DFT results

We ran LAK + Landauer transport on the asymmetric 45.0° grain boundary (4 -4 1)/(-1 -14 10) (Σ99) in CsCl-type RuAl (remark: the same calculation in r2SCAN missed its lab check on pure metals' clean boundaries) and found that its specific resistance is 1.51 fΩ m², its mean electron reflection probability is 67.3 % and its Landauer conductance per area is 0.4448 ×10¹⁵ S/m².
When the asymmetric 43.2° grain boundary (5 -8 4)/(-10 -2 1) (Σ35) in L12 Al3Sc is calculated with r2SCAN + Landauer transport (remark: this method missed its lab check on pure metals' clean boundaries; a form of nearly equal energy has another resistance), the specific resistance is 1.85 fΩ m², the mean electron reflection probability (incident from the (5 -8 4) grain) is 50.5 %, the mean electron reflection probability (incident from the (-10 -2 1) grain) is 52.4 % and the Landauer conductance per area is 0.2779 ×10¹⁵ S/m².
When the fcc Cu(111) / D022 Al3Ta(112) junction (listed from the bottom up, matched at 15:3 surface cells, strained by up to 2.4%, each crystal's close-packed rows turned from the last one's by 11°) is calculated with LAK + Landauer transport (remark: the same calculation in r2SCAN missed its lab check on sharp joins of pure metals; an idealized interface; sensitive to the cell, as the crystal has few channels), the specific resistance is 6.04 fΩ m², the mean electron reflection probability (incident from the lower Cu) is 91.0 %, the mean electron reflection probability (incident from the upper Al3Ta) is 29.9 % and the Landauer conductance per area is 0.1001 ×10¹⁵ S/m².
When the bcc Mo(110) / Nb-terminated A15 Nb3Al(001) junction (listed from the bottom up, matched at 12:3 surface cells, strained by up to 2.6%, close-packed rows parallel) is calculated with LAK + Landauer transport (remark: the same calculation in r2SCAN missed its lab check on sharp joins of pure metals; an idealized interface), the specific resistance is 1.75 fΩ m², the mean electron reflection probability (incident from the lower Mo) is 69.1 %, the mean electron reflection probability (incident from the upper Nb3Al) is 55.8 % and the Landauer conductance per area is 0.3566 ×10¹⁵ S/m².
When the Σ5 (210)[001] symmetric tilt grain boundary in rock-salt ZrN is calculated with LAK + Landauer transport (remark: the same calculation in r2SCAN missed its lab check on pure metals' clean boundaries), the specific resistance is 1.53 fΩ m², the mean electron reflection probability is 62.8 % and the Landauer conductance per area is 0.4110 ×10¹⁵ S/m².
We ran LAK + Landauer transport on the (20-23)[1-210] symmetric tilt GB in hcp Hf (remark: the same calculation in r2SCAN missed its lab check) and found that its specific resistance is 2.18 fΩ m², its mean electron reflection probability is 53.4 % and its Landauer conductance per area is 0.2452 ×10¹⁵ S/m².
We ran LAK + Landauer transport on the (112)[1-10] symmetric tilt grain boundary in θ-CuAl2 (remark: the same calculation in r2SCAN missed its lab check on pure metals' clean boundaries; may include another fault beside the boundary; a lower structure may exist) and found that its specific resistance is 0.614 fΩ m², its mean electron reflection probability is 37.4 % and its Landauer conductance per area is 0.6095 ×10¹⁵ S/m².
When the (203)[010] symmetric tilt grain boundary in C11b WSi2 is calculated with PBEsol + Landauer transport (remark: the same calculation in r2SCAN missed its lab check on pure metals' clean boundaries; a lower structure may exist; sensitive to the cell, as the crystal has few channels), the specific resistance is 10.9 fΩ m², the mean electron reflection probability is 64.0 % and the Landauer conductance per area is 0.05876 ×10¹⁵ S/m².
When the fcc Ir(111) / 7 atomic planes of Ti-terminated rock-salt TiN(111) / fcc Ir(111) junction (listed from the bottom up, matched at 16:13:16 surface cells, strained by up to 0.5%, each crystal's close-packed rows turned from the last one's by 14° then 14°, the two leads twinned) is calculated with PBEsol + Landauer transport (remark: the same calculation in r2SCAN missed its lab check on sharp joins of pure metals; an idealized interface), the specific resistance is 1.76 fΩ m², the mean electron reflection probability is 77.0 % and the Landauer conductance per area is 0.4380 ×10¹⁵ S/m².
When the (20-25) twin boundary in WC-type WC is calculated with PBEsol + spin-orbit coupling + Landauer transport (remark: the same calculation in r2SCAN missed its lab check on pure metals' clean boundaries; a lower structure may exist), the specific resistance is 13.7 fΩ m², the mean electron reflection probability is 77.7 % and the Landauer conductance per area is 0.05660 ×10¹⁵ S/m².
We ran LAK + Landauer transport on the CsCl-type RuAl(110) / NaCl-type TiN(111) (7 atomic planes, Ti-terminated) / CsCl-type RuAl(110) junction (listed from the bottom up, matched at 6:10:6 surface cells, strained by up to 1.6%, each crystal's close-packed rows turned from the last one's by 19° then 19°) (remark: the same calculation in r2SCAN missed its lab check on sharp joins of pure metals; an idealized interface) and found that its specific resistance is 3.47 fΩ m², its mean electron reflection probability is 82.6 % and its Landauer conductance per area is 0.2378 ×10¹⁵ S/m².
When the asymmetric 40.5° grain boundary (5 -14 3)/(-5 -13 6) (Σ23) in fcc Au is calculated with PBEsol + Landauer transport (remark: the same calculation in r2SCAN missed its lab check; a form of nearly equal energy has another resistance; may not be converged), the specific resistance is 0.276 fΩ m², the mean electron reflection probability (incident from the (5 -14 3) grain) is 19.9 %, the mean electron reflection probability (incident from the (-5 -13 6) grain) is 19.2 % and the Landauer conductance per area is 0.7081 ×10¹⁵ S/m².
We ran PBEsol + Landauer transport on the fcc Ir(111) / 12.1 N atoms per nm² / fcc Ir(111) junction (listed from the bottom up, close-packed rows parallel, the two leads aligned) (remark: the same calculation in r2SCAN missed its lab check on sharp joins of pure metals; an idealized interface) and found that its specific resistance is 0.956 fΩ m², its mean electron reflection probability is 64.4 % and its Landauer conductance per area is 0.6742 ×10¹⁵ S/m².
When the WSi2–TaN–WSi2 sandwich (electrodes: C11b (110), interlayer: Ta-terminated NaCl-structure (111), 7 atomic planes) (listed from the bottom up, matched at 3:7:3 surface cells, strained by up to 3.4%, each crystal's close-packed rows turned from the last one's by 19° then 19°) is calculated with r2SCAN + Landauer transport (remark: this method missed its lab check on sharp joins of pure metals; an idealized interface; sensitive to the cell, as the crystal has few channels; a lower structure may exist), the specific resistance is 15.6 fΩ m², the mean electron reflection probability is 67.5 % and the Landauer conductance per area is 0.04319 ×10¹⁵ S/m².
We ran r2SCAN + Landauer transport on the Σ11 (110)/(-7 -7 12)[1-10] asymmetric tilt grain boundary in bcc W (remark: this method missed its lab check; may not be converged) and found that its specific resistance is 2.04 fΩ m², its mean electron reflection probability (incident from the (110) grain) is 61.7 %, its mean electron reflection probability (incident from the (-7 -7 12) grain) is 63.3 % and its Landauer conductance per area is 0.3071 ×10¹⁵ S/m².
We ran r2SCAN + Landauer transport on the Σ13 (510)[001] symmetric tilt grain boundary in CsCl-type RhAl (remark: this method missed its lab check on pure metals' clean boundaries) and found that its specific resistance is 2.93 fΩ m², its mean electron reflection probability is 57.6 % and its Landauer conductance per area is 0.1964 ×10¹⁵ S/m².
When the Σ3 (11 11 -7)/(-1 -1 17)[1-10] asymmetric tilt grain boundary in fcc Cu is calculated with LAK + Landauer transport (remark: the same calculation in r2SCAN missed its lab check), the specific resistance is 0.122 fΩ m², the mean electron reflection probability (incident from the (11 11 -7) grain) is 12.7 %, the mean electron reflection probability (incident from the (-1 -1 17) grain) is 11.4 % and the Landauer conductance per area is 0.9833 ×10¹⁵ S/m².
We ran LAK + Landauer transport on the Al/TiN/Al sandwich with fcc (111) metal and a 7-plane, N-terminated B1 TiN(111) interlayer (listed from the bottom up, strained by up to 3.7%, close-packed rows parallel, the two leads aligned) (remark: the same calculation in r2SCAN missed its lab check on sharp joins of pure metals; an idealized interface) and found that its specific resistance is 2.66 fΩ m², its mean electron reflection probability is 77.8 % and its Landauer conductance per area is 0.2923 ×10¹⁵ S/m².
When the C11b MoSi2 (431) twin boundary is calculated with PBEsol + Landauer transport (remark: the same calculation in r2SCAN missed its lab check on pure metals' clean boundaries; sensitive to the cell, as the crystal has few channels), the specific resistance is 14.3 fΩ m², the mean electron reflection probability is 63.8 % and the Landauer conductance per area is 0.04470 ×10¹⁵ S/m².
We ran PBEsol + spin-orbit coupling + Landauer transport on the W-terminated WC-type WC(0001) / fcc Cu(111) junction (listed from the bottom up, matched at 3:4 surface cells, strained by up to 0.1%, each crystal's close-packed rows turned from the last one's by 30°) (remark: the same calculation in r2SCAN missed its lab check on sharp joins of pure metals; an idealized interface) and found that its specific resistance is 12.8 fΩ m², its mean electron reflection probability (incident from the lower WC) is 71.3 %, its mean electron reflection probability (incident from the upper Cu) is 94.2 % and its Landauer conductance per area is 0.06442 ×10¹⁵ S/m².
When the Σ3 (110) twist grain boundary in bcc Mo is calculated with PBEsol + Landauer transport (remark: the same calculation in r2SCAN missed its lab check), the specific resistance is 0.738 fΩ m², the mean electron reflection probability is 46.9 % and the Landauer conductance per area is 0.6357 ×10¹⁵ S/m².
When the W(110)/Cu(111) (bcc/fcc) contact with an interlayer of 15.1 O atoms per nm² (listed from the bottom up, matched at 14:18 surface cells, strained by up to 1.3%, each crystal's close-packed rows turned from the last one's by 6°) is calculated with PBEsol + Landauer transport (remark: the same calculation in r2SCAN missed its lab check on sharp joins of pure metals; an idealized interface), the specific resistance is 5.10 fΩ m², the mean electron reflection probability (incident from the lower W) is 81.5 %, the mean electron reflection probability (incident from the upper Cu) is 85.3 % and the Landauer conductance per area is 0.1636 ×10¹⁵ S/m².
When the fcc Ir(111) / about 10 Å of melt-quenched W2C / fcc Ir(111) junction (mean of 3 small samples, listed from the bottom up, close-packed rows parallel, the two leads aligned) is calculated with r2SCAN + Landauer transport (remark: this method missed its lab check on sharp joins of pure metals; a learned potential made the glass), the specific resistance is 2.61 fΩ m².
When the C54-TiSi2(001)/F (11.9 nm⁻²)/C54-TiSi2(001) junction (listed from the bottom up, close-packed rows parallel, with a the shortest axis and c the longest) is calculated with r2SCAN + Landauer transport (remark: this method missed its lab check on sharp joins of pure metals; an idealized interface; a lower structure may exist), the specific resistance is 16.6 fΩ m², the mean electron reflection probability is 89.9 % and the Landauer conductance per area is 0.05417 ×10¹⁵ S/m².
When the asymmetric 21.8° grain boundary (1 -5 3)/(1 -17 5) (Σ21) in CsCl-type IrAl is calculated with LAK + Landauer transport (remark: the same calculation in r2SCAN missed its lab check on pure metals' clean boundaries; may not be converged), the specific resistance is 7.96 fΩ m², the mean electron reflection probability (incident from the (1 -5 3) grain) is 69.5 %, the mean electron reflection probability (incident from the (1 -17 5) grain) is 69.2 % and the Landauer conductance per area is 0.08709 ×10¹⁵ S/m².
When NiAl (CsCl type) (1 0 0) APB, Ni-rich, displacement vector 1/2[1 -1 1] is calculated with LAK + Landauer transport (remark: the same calculation in r2SCAN missed its lab check on pure metals' clean boundaries), the specific resistance is 0.393 fΩ m², the mean electron reflection probability is 27.8 % and the Landauer conductance per area is 0.7063 ×10¹⁵ S/m².
We ran r2SCAN + Landauer transport on the Σ77 (8-23)[11-2] symmetric tilt grain boundary in fcc Al (remark: this method missed its lab check) and found that its specific resistance is 0.294 fΩ m², its mean electron reflection probability is 29.7 % and its Landauer conductance per area is 1.011 ×10¹⁵ S/m².
When the Σ65 (11 3 0)[001] symmetric tilt grain boundary in bcc Ta is calculated with r2SCAN + Landauer transport (remark: this method missed its lab check), the specific resistance is 0.632 fΩ m², the mean electron reflection probability is 52.8 % and the Landauer conductance per area is 0.8350 ×10¹⁵ S/m².
When a rock-salt ZrN(001) barrier layer of 4 atomic planes between fcc Ir(111) leads (listed from the bottom up, matched at 5:3:5 surface cells, strained by up to 1.8%, each crystal's close-packed rows turned from the last one's by 14° then 14°, the two leads aligned) is calculated with LAK + Landauer transport (remark: the same calculation in r2SCAN missed its lab check on sharp joins of pure metals; an idealized interface), the specific resistance is 25.6 fΩ m², the mean electron reflection probability is 98.0 % and the Landauer conductance per area is 0.03820 ×10¹⁵ S/m².
We ran PBEsol + Landauer transport on the fcc Cu(111) / 1 atomic plane of bcc Mo(110) / fcc Cu(111) junction (listed from the bottom up, matched at 10:8:10 surface cells, strained by up to 1.1%, each crystal's close-packed rows turned from the last one's by 6° then 6°, the two leads aligned) (remark: the same calculation in r2SCAN missed its lab check on sharp joins of pure metals; an idealized interface) and found that its specific resistance is 0.572 fΩ m², its mean electron reflection probability is 38.8 % and its Landauer conductance per area is 0.6786 ×10¹⁵ S/m².
When the (33-68)[1-100] symmetric tilt GB in hcp Ru is calculated with r2SCAN + Landauer transport (remark: this method missed its lab check; may not be converged), the specific resistance is 0.656 fΩ m², the mean electron reflection probability is 53.1 % and the Landauer conductance per area is 0.8094 ×10¹⁵ S/m².
When the hcp Ru(0001) / about 10 Å of melt-quenched W2N / hcp Ru(0001) junction (the lowest in energy of 3 small samples, listed from the bottom up, close-packed rows parallel) is calculated with r2SCAN + Landauer transport (remark: this method missed its lab check on sharp joins of pure metals; a learned potential made the glass), the specific resistance is 2.92 fΩ m², the mean electron reflection probability is 83.2 % and the Landauer conductance per area is 0.2846 ×10¹⁵ S/m².